Computed values

GFN1-xTB (tight binding) predicts that HfO$_8$Ti$_3$ (No. 21) (+1.2% uniaxial deformation along [010]) (remark: doubtful) has a m$_h$* (harmonic average over directions) of 3.825 m₀.
LDA gives CdZnW2O8 (P2) (remark: doubtful) a m$_h$* (harmonic average over directions) of 1.198 m₀.
r2SCAN gives tetragonal LuYSc₂O₆ (P4/mmm) (lattice fixed to that of LuYAl₂O₆) a m$_h$* (harmonic average over directions) of 0.629 m₀.
r2SCAN+rVV10 gives CdCl$_4$Ni (No. 12) a m$_h$* (harmonic average over directions) of 1.377 m₀ and a maximum atom-resolved spin moment of 1.623 μB.
PBEsol predicts that CdO$_4$Zn$_3$ (No. 8) (remark: doubtful: the gap is so narrow that the bands may be inverted) has a m$_h$* (harmonic average over directions) of 0.199 m₀.
PBEsol gives Cd$_6$S$_5$Se (No. 156) ((10-10) plane strained biaxially by +0.8%) a m$_h$* (harmonic average over directions) of 0.339 m₀, a strain energy of 0.686 meV atom⁻¹ and a mean biaxial stress (tension positive) of 0.638 GPa.
PBEsol predicts that zinc metastannate (ZnSnO$_3$) (No. 12) (+2% uniaxial deformation along [010]) (remark: doubtful) has a m$_h$* (harmonic average over directions) of 2.829 m₀.
PBE gives Nb$_2$NiO$_8$Sn (No. 12) ((001) plane strained biaxially by -0.5%) (remark: doubtful) a m$_h$* (harmonic average over directions) of 7.180 m₀.
PBE predicts that zinc-blende AlP (F-43m) has a m$_h$* (harmonic average over directions) of 0.344 m₀.
PBE predicts that Li2NbBiO6 (R-3) (+2.25% biaxial strain in the (0001) plane) (remark: doubtful) has a m$_h$* (harmonic average over directions) of 2.409 m₀.
PBEsol predicts that Cs$_2$I$_6$LiSb (No. 225) has a m$_h$* (harmonic average over directions) of 0.894 m₀.
revPBE predicts that magnesium zirconate (MgZrO$_3$) (No. 221) (remark: doubtful) has a m$_h$* (harmonic average over directions) of 1.637 m₀.
AM05 gives Al$_5$AsP$_4$ (No. 160) a m$_h$* (harmonic average over directions) of 0.354 m₀.
PBE+D4 gives cubic diamond (carbon) ((001) plane strained biaxially by -0.5%) a m$_h$* (harmonic average over directions) of 0.340 m₀, a strain energy of 1.058 meV atom⁻¹ and a mean biaxial stress (tension positive) of -5.944 GPa. When unstrained C (diamond, Fd-3m) is measured, the hole mass is 0.75 m_e (Hall effective mass).
rev-vdW-DF2 gives BaHf$_2$O$_6$Sr (No. 123) (+2.4% uniaxial deformation along [001]) (remark: doubtful) a m$_h$* (harmonic average over directions) of 1.184 m₀.
PBEsol gives O$_8$Sr$_2$TeW (No. 82) (remark: doubtful) a m$_h$* (harmonic average over directions) of 3.116 m₀.
LDA predicts that ScInN2 (R-3m) has a m$_h$* (harmonic average over directions) of 0.399 m₀, an isotropic shear modulus μ (Hill approximation) of 116.7 GPa, a Young's modulus (Voigt–Reuss–Hill average) of 295.5 GPa, a c$_{11}$ of 409.0 GPa and a c$_{12}$ of 124.1 GPa.
PBEsol gives Pb2HfSnO6 (P4/m) a m$_h$* (harmonic average over directions) of 0.525 m₀.
LDA gives rhombohedral BTO ((0001) plane strained biaxially by -2.4%) a m$_h$* (harmonic average over directions) of 1.104 m₀, a strain energy of 18.55 meV atom⁻¹ and a mean biaxial stress (tension positive) of -10.17 GPa.
r2SCAN predicts that strontium bismuth tantalate (SrBi$_2$Ta$_2$O$_9$) (No. 139) (pressurized to 2 GPa) has a m$_h$* (harmonic average over directions) of 1.577 m₀.
LDA predicts that MoS$_4$W (No. 187) has a m$_h$* (harmonic average over directions) of 0.669 m₀.
PBEsol gives AlGa$_2$InO$_6$ (No. 146) (-1.5% uniaxial deformation along [1-100]) (remark: doubtful) a m$_h$* (harmonic average over directions) of 1.465 m₀.
PBE predicts that SnGeSeTe (P4mm) (remark: doubtful: the gap is so narrow that the bands may be inverted) has a m$_h$* (harmonic average over directions) of 0.112 m₀.
PW91 predicts that Cd$_2$Te$_3$Zn (No. 44) ((010) plane strained biaxially by -2%) has a m$_h$* (harmonic average over directions) of 0.176 m₀.